First-principles data

## a shorted capacitor of wurtzite Al0.67Sc0.33N (0001) between Al(111) electrodes, 8 cation planes thick, ordered alloy with zigzag chains of the rarer cation, fcc Al strained to fit the film, abrupt single-domain model, with 1 N removed and 1 O added for each outermost cation at its top interface, polarized toward the top interface
RPBE on r2SCAN+rVV10 geometries results
remark: not checked against measurements; an electrode reconstructed; an electrode reconstructed in the reference capacitor; includes any change in the interface's reconstruction
energy change from the stoichiometric interface (relative to N2 and O2 at 0 K, uncorrected): -2.14 eV per N replaced